Simulation summary

TiO2 in the rutile structure, (001) film strained 25% of the way to the lattice of MoO2, space group I212121, the ideal rutile cell's axes a ≤ b by r2SCAN+rVV10 (remark: this method missed its lab check; its symmetry isn't settled; r2SCAN+rVV10 missed a lab check of how strain shifts anatase's soft mode; undoped rutile TiO2 comes out much too soft) → soft-mode frequency along a 99 cm-1, soft-mode frequency along b 99 cm-1, soft-mode frequency along c 115 cm-1, soft-mode share of the ionic permittivity along a 0.17, soft-mode share of the ionic permittivity along b 0.17, soft-mode share of the ionic permittivity along c 0.98
perovskite cell of 8 CaTiO3 units with 3 of its titanium atoms replaced by hafnium, single stress-free SQS cell, P1, axes apc ≤ bpc ≤ cpc by DFT-LDA (remark: the same calculation in r2SCAN+rVV10 missed its lab check; the cell is polar, so this may be a frozen ferroelectric's response) → soft-mode frequency along a 85 cm-1, soft-mode frequency along b 85 cm-1, soft-mode frequency along c 185 cm-1, soft-mode share of the ionic permittivity along a 0.11, soft-mode share of the ionic permittivity along b 0.29, soft-mode share of the ionic permittivity along c 0.10
anatase cell of 16 TiO2 units in which dysprosium replaces 2 of the titanium atoms and 1 oxygen atom is missing, most stable of the configurations tested, unstressed, P1 space group, axes in the ideal anatase setting with a ≤ b by r2SCAN+rVV10 (remark: this method missed its lab check; the anatase cell is probably only metastable; functionals disagree on whether it's polar; the cell is polar, so this may be a frozen ferroelectric's response) → soft-mode frequency along a 244 cm-1, soft-mode frequency along b 256 cm-1, soft-mode frequency along c 311 cm-1, soft-mode share of the ionic permittivity along a 0.18, soft-mode share of the ionic permittivity along b 0.19, soft-mode share of the ionic permittivity along c 0.09
TiO2 in the rutile structure with Ti partially replaced by Y and W (2 and 1, respectively, in 8 formula units), minimum-energy arrangement among those tried, cell and ions relaxed to zero stress, Imm2, a ≤ b along the undistorted rutile axes by r2SCAN+rVV10 (remark: this method missed its lab check; the cell is polar, so this may be a frozen ferroelectric's response; undoped rutile TiO2 comes out much too soft) → soft-mode frequency along a 82 cm-1, soft-mode frequency along b 82 cm-1, soft-mode frequency along c 67 cm-1, soft-mode share of the ionic permittivity along a 0.12, soft-mode share of the ionic permittivity along b 0.12, soft-mode share of the ionic permittivity along c 0.26
NaTaO3 in its perovskite form, film orientation (001), biaxial strain -2%, space group Pnma (No. 62), pseudocubic frame with a ≤ b by DFT (PBEsol) (remark: the same calculation in r2SCAN+rVV10 missed its lab check; r2SCAN+rVV10 missed a lab check of how strain shifts anatase's soft mode; the soft mode is very sensitive to the pseudopotentials) → soft-mode frequency along a 98 cm-1, soft-mode frequency along b 98 cm-1, soft-mode frequency along c 19 cm-1, soft-mode share of the ionic permittivity along a 0.31, soft-mode share of the ionic permittivity along b 0.31, soft-mode share of the ionic permittivity along c 0.99
Si-doped rutile TiO2 (1 Si replacing Ti in 8 formula units), (001) film, -2% biaxial strain, space group C2/m, ideal rutile axes with a ≤ b by DFT (PBEsol) (remark: the same calculation in r2SCAN+rVV10 missed its lab check; r2SCAN+rVV10 missed a lab check of how strain shifts anatase's soft mode; undoped rutile TiO2 comes out much too soft) → soft-mode frequency along a 68 cm-1, soft-mode frequency along b 68 cm-1, soft-mode frequency along c 119 cm-1, soft-mode share of the ionic permittivity along a 0.12, soft-mode share of the ionic permittivity along b 0.12, soft-mode share of the ionic permittivity along c 0.27
perovskite SrTiO3 with 1 Mg for Ti and 1 O vacancy in 8 formula units, lowest arrangement found, stress-free, space group P1, pseudocubic axes a ≤ b ≤ c by DFT (PBEsol) (remark: the same calculation in r2SCAN+rVV10 missed its lab check; the cell is polar, so this may be a frozen ferroelectric's response; omits the quantum motion that keeps real SrTiO3 non-polar) → soft-mode frequency along a 69 cm-1, soft-mode frequency along b 69 cm-1, soft-mode frequency along c 30 cm-1, soft-mode share of the ionic permittivity along a 0.12, soft-mode share of the ionic permittivity along b 0.17, soft-mode share of the ionic permittivity along c 0.72
CaTiO3 in its perovskite form, (001) thin film with in-plane lattice fixed to that of LaNiO3, P21/m structure, pseudocubic frame with a ≤ b by DFT-LDA (remark: the same calculation in r2SCAN+rVV10 missed its lab check; r2SCAN+rVV10 missed a lab check of how strain shifts anatase's soft mode) → soft-mode frequency along a 126 cm-1, soft-mode frequency along b 99 cm-1, soft-mode frequency along c 100 cm-1, soft-mode share of the ionic permittivity along a 0.79, soft-mode share of the ionic permittivity along b 0.35, soft-mode share of the ionic permittivity along c 0.90
rutile TiO2 with 2 Al for Ti and 1 O vacancy in 24 formula units, lowest arrangement found, stress-free, space group Cm, the ideal rutile cell's axes a ≤ b by DFT (PBEsol) (remark: the same calculation in r2SCAN+rVV10 missed its lab check; functionals disagree on whether it's polar; the cell is polar, so this may be a frozen ferroelectric's response; undoped rutile TiO2 comes out much too soft) → soft-mode frequency along a 68 cm-1, soft-mode frequency along b 68 cm-1, soft-mode frequency along c 34 cm-1, soft-mode share of the ionic permittivity along a 0.17, soft-mode share of the ionic permittivity along b 0.17, soft-mode share of the ionic permittivity along c 0.85
(Ga, Ta) co-doped anatase TiO2 (1 Ga_Ti + 1 Ta_Ti in 16 f.u.), lowest-energy atomic arrangement found, Pmm2 after optimization at zero stress, referred to ideal anatase axes a ≤ b by DFT-LDA (remark: the same calculation in r2SCAN+rVV10 missed its lab check) → soft-mode frequency along a 247 cm-1, soft-mode frequency along b 248 cm-1, soft-mode frequency along c 333 cm-1, soft-mode share of the ionic permittivity along a 0.53, soft-mode share of the ionic permittivity along b 0.65, soft-mode share of the ionic permittivity along c 0.34
perovskite cell of 8 SrTiO3 units with 3 of its titanium atoms replaced by zirconium, single stress-free SQS cell, P1, axes apc ≤ bpc ≤ cpc by DFT (PBEsol) (remark: the same calculation in r2SCAN+rVV10 missed its lab check; the cell is polar, so this may be a frozen ferroelectric's response; omits the quantum motion that keeps real SrTiO3 non-polar) → soft-mode frequency along a 85 cm-1, soft-mode frequency along b 192 cm-1, soft-mode frequency along c 69 cm-1, soft-mode share of the ionic permittivity along a 0.12, soft-mode share of the ionic permittivity along b 0.14, soft-mode share of the ionic permittivity along c 0.10
Al-substituted rutile TiO2 (8-f.u. supercell, 2 Al_Ti, 1 oxygen vacancy), most stable configuration found, (110)-oriented film coherently strained on SnO2, P1 symmetry, ideal rutile axes with a ≤ b by DFT (PBEsol) (remark: the same calculation in r2SCAN+rVV10 missed its lab check; the cell is polar, so this may be a frozen ferroelectric's response; r2SCAN+rVV10 missed a lab check of how strain shifts anatase's soft mode; undoped rutile TiO2 comes out much too soft) → soft-mode frequency along a 87 cm-1, soft-mode frequency along b 81 cm-1, soft-mode frequency along c 81 cm-1, soft-mode share of the ionic permittivity along a 0.34, soft-mode share of the ionic permittivity along b 0.13, soft-mode share of the ionic permittivity along c 0.24
AgNbO3 in its perovskite form, space group P21/c, zero stress, pseudocubic axes with a ≤ b ≤ c by DFT (PBEsol) (remark: the same calculation in r2SCAN+rVV10 missed its lab check) → soft-mode frequency along a 163 cm-1, soft-mode frequency along b 163 cm-1, soft-mode frequency along c 194 cm-1, soft-mode share of the ionic permittivity along a 0.45, soft-mode share of the ionic permittivity along b 0.45, soft-mode share of the ionic permittivity along c 0.14
perovskite SrTiO3 supercell of 4 formula units with 1 Ti replaced by Y and another 1 by Nb, stress-free P1 cell, most stable ordering found, pseudocubic frame with a ≤ b ≤ c by DFT (PBEsol) (remark: the same calculation in r2SCAN+rVV10 missed its lab check; the cell is polar, so this may be a frozen ferroelectric's response; omits the quantum motion that keeps real SrTiO3 non-polar) → soft-mode frequency along a 56 cm-1, soft-mode frequency along b 241 cm-1, soft-mode frequency along c 56 cm-1, soft-mode share of the ionic permittivity along a 0.12, soft-mode share of the ionic permittivity along b 0.14, soft-mode share of the ionic permittivity along c 0.17
Ruddlesden-Popper Sr4Ti3O10, stress-free, space group Cmce, the ideal Ruddlesden-Popper cell's axes a ≤ b by r2SCAN+rVV10 (remark: this method missed its lab check; the soft mode is very sensitive to the pseudopotentials; its symmetry isn't settled) → soft-mode frequency along a 72 cm-1, soft-mode frequency along b 72 cm-1, soft-mode frequency along c 181 cm-1, soft-mode share of the ionic permittivity along a 0.25, soft-mode share of the ionic permittivity along b 0.25, soft-mode share of the ionic permittivity along c 0.30
anatase cell of 12 TiO2 units in which neodymium replaces 2 of the titanium atoms and 1 oxygen atom is missing, most stable of the configurations tested, unstressed, P1 space group, axes in the ideal anatase setting with a ≤ b by DFT (PBEsol) (remark: the same calculation in r2SCAN+rVV10 missed its lab check; the anatase cell is partly reconstructed) → soft-mode frequency along a 58 cm-1, soft-mode frequency along b 260 cm-1, soft-mode frequency along c 271 cm-1, soft-mode share of the ionic permittivity along a 0.08, soft-mode share of the ionic permittivity along b 0.14, soft-mode share of the ionic permittivity along c 0.15
Sn-doped rutile TiO2 (5 Sn replacing Ti in 8 formula units), single quasi-random configuration, unstressed, Imm2 (No. 44), undistorted rutile cell axes, a ≤ b by DFT (PBEsol) (remark: the same calculation in r2SCAN+rVV10 missed its lab check; undoped rutile TiO2 comes out much too soft) → soft-mode frequency along a 178 cm-1, soft-mode frequency along b 178 cm-1, soft-mode frequency along c 333 cm-1, soft-mode share of the ionic permittivity along a 0.10, soft-mode share of the ionic permittivity along b 0.10, soft-mode share of the ionic permittivity along c 0.36
BaTiO3 in its perovskite form, (001) thin film with in-plane lattice fixed to that of SrVO3, P4mm structure, pseudocubic frame with a ≤ b by DFT (PBEsol) (remark: the same calculation in r2SCAN+rVV10 missed its lab check; the cell is polar, so this may be a frozen ferroelectric's response; r2SCAN+rVV10 missed a lab check of how strain shifts anatase's soft mode) → soft-mode frequency along a 176 cm-1, soft-mode frequency along b 176 cm-1, soft-mode frequency along c 158 cm-1, soft-mode share of the ionic permittivity along a 0.11, soft-mode share of the ionic permittivity along b 0.11, soft-mode share of the ionic permittivity along c 0.65
TiO2 in the rutile structure with Ti partially replaced by In and Ta (1 and 1, respectively, in 8 formula units), most stable ordering identified (Cm), optimized at zero stress, undistorted rutile axes labeled so that a ≤ b by DFT-LDA (remark: the same calculation in r2SCAN+rVV10 missed its lab check; functionals give different space groups; the cell is polar, so this may be a frozen ferroelectric's response; undoped rutile TiO2 comes out much too soft) → soft-mode frequency along a 34 cm-1, soft-mode frequency along b 34 cm-1, soft-mode frequency along c 93 cm-1, soft-mode share of the ionic permittivity along a 0.43, soft-mode share of the ionic permittivity along b 0.43, soft-mode share of the ionic permittivity along c 0.37
rutile-type TiO2 with 1 substitutional Al on the Ti sublattice and 1 interstitial H per 8-formula-unit cell, coherent epitaxial (101) film on RuO2, most stable of the arrangements tested, P1 structure, in the ideal rutile frame by r2SCAN+rVV10 (remark: this method missed its lab check; for one orientation of the dopants; r2SCAN+rVV10 missed a lab check of how strain shifts anatase's soft mode; undoped rutile TiO2 comes out much too soft) → soft-mode frequency along a 58 cm-1, soft-mode frequency along b 58 cm-1, soft-mode frequency along c 110 cm-1, soft-mode share of the ionic permittivity along a 0.25, soft-mode share of the ionic permittivity along b 0.19, soft-mode share of the ionic permittivity along c 0.12
Al-substituted rutile TiO2 (8-f.u. supercell, 2 Al_Ti, 1 oxygen vacancy), most energetically favorable configuration examined, (001) film with -1% biaxial misfit strain, symmetry Cm, ideal rutile parent-cell axes a ≤ b by DFT (PBEsol) (remark: the same calculation in r2SCAN+rVV10 missed its lab check; r2SCAN+rVV10 missed a lab check of how strain shifts anatase's soft mode; undoped rutile TiO2 comes out much too soft) → soft-mode frequency along a 266 cm-1, soft-mode frequency along b 266 cm-1, soft-mode frequency along c 126 cm-1, soft-mode share of the ionic permittivity along a 0.14, soft-mode share of the ionic permittivity along b 0.14, soft-mode share of the ionic permittivity along c 0.28
perovskite SrTiO3 with 4 Ca for Sr in 8 formula units, one quasi-random cell, (001) film at +2% biaxial strain, space group Pm, pseudocubic axes a ≤ b by DFT-LDA (remark: the same calculation in r2SCAN+rVV10 missed its lab check; the perovskite cell's tilts and polarity may come from its cation order; for one orientation of the dopants; the cell is polar, so this may be a frozen ferroelectric's response; r2SCAN+rVV10 missed a lab check of how strain shifts anatase's soft mode; omits the quantum motion that keeps real SrTiO3 non-polar) → soft-mode frequency along a 126 cm-1, soft-mode frequency along b 66 cm-1, soft-mode frequency along c 103 cm-1, soft-mode share of the ionic permittivity along a 0.14, soft-mode share of the ionic permittivity along b 0.52, soft-mode share of the ionic permittivity along c 0.22
perovskite SrTiO3 supercell of 4 formula units with 1 Ti replaced by Mg and another 2 by Ta, lowest-energy config. found, stress = 0, SG P-1, pseudocubic a ≤ b ≤ c by r2SCAN+rVV10 (remark: this method missed its lab check; its symmetry isn't settled; omits the quantum motion that keeps real SrTiO3 non-polar) → soft-mode frequency along a 61 cm-1, soft-mode frequency along b 73 cm-1, soft-mode frequency along c 61 cm-1, soft-mode share of the ionic permittivity along a 0.60, soft-mode share of the ionic permittivity along b 0.83, soft-mode share of the ionic permittivity along c 0.23
a (110) superlattice of perovskite SrTiO3 and CaHfO3, 1 and 1 cation planes in turn, stress-free, space group Ccc2, pseudocubic axes a ≤ b by DFT (PBEsol) (remark: the same calculation in r2SCAN+rVV10 missed its lab check; the cell is polar, so this may be a frozen ferroelectric's response; omits the quantum motion that keeps real SrTiO3 non-polar) → soft-mode frequency along a 85 cm-1, soft-mode frequency along b 85 cm-1, soft-mode frequency along c 124 cm-1, soft-mode share of the ionic permittivity along a 0.11, soft-mode share of the ionic permittivity along b 0.11, soft-mode share of the ionic permittivity along c 0.11